Fe3Pt2Ni7 in Pmmm by EAM (force field) → volume 11 Å³ per atom
LuSc4N5 in I4/m by HSE03 → calculated smallest direct gap 1.483 eV
MgSn5O6 in Pm, at p = 7.5 GPa by r2SCAN+D3(BJ) (remark: doubtful) → hole mass (harmonic mean over directions) 0.752 m_e
CaZnCl4, isolated sheet by rSCAN → ionization potential 8.4 eV